First-principles data

Zn₂InGa₈ in Cm; DFT-r2SCAN; formation energy per atom 0.06 eV/atom
AgPu2F8 in P-1; r2SCAN+U; formation energy per atom -3.52 eV/atom
Tl₃Pb₂PuTe₆ in C2/m; r2SCAN+rVV10; formation energy per atom -0.57 eV/atom
RbAmSe₂ in R3̄m; r2SCAN+rVV10; formation energy per atom -1.76 eV/atom
NiHf₃S₆ in R3̄; DFT-r2SCAN; formation energy per atom -1.55 eV/atom
Cs₂LiYbI₆ in Fm3̄m; r2SCAN+rVV10; formation energy per atom -1.58 eV/atom
TiCr₂ in Fd3̄m; DFT-r2SCAN; formation energy per atom 0.08 eV/atom
NaTl₂AcBr₆ in P2₁/c; r2SCAN+rVV10; formation energy per atom -1.65 eV/atom
Ag₂Au₅ in C2/c; DFT-r2SCAN; formation energy per atom -0.05 eV/atom
Sc₂Mg₂Ni₃ in R3̄m; DFT-r2SCAN; formation energy per atom -0.28 eV/atom
BaCaCdP₂ in Cmc2₁; r2SCAN+rVV10; formation energy per atom -1.14 eV/atom
CaMg₄S₅ in C2/m; DFT-r2SCAN; formation energy per atom -1.81 eV/atom
Ni₂RhIr in Pmm2; DFT-r2SCAN; formation energy per atom 0.04 eV/atom
Mg₃RhZn₈ in R3m; DFT-r2SCAN; formation energy per atom -0.21 eV/atom
CaPbCdO2Cl2 in Cm; DFT-r2SCAN; formation energy per atom -1.91 eV/atom
Cr2AsO6 in P42/mnm; r2SCAN+U; formation energy per atom -1.92 eV/atom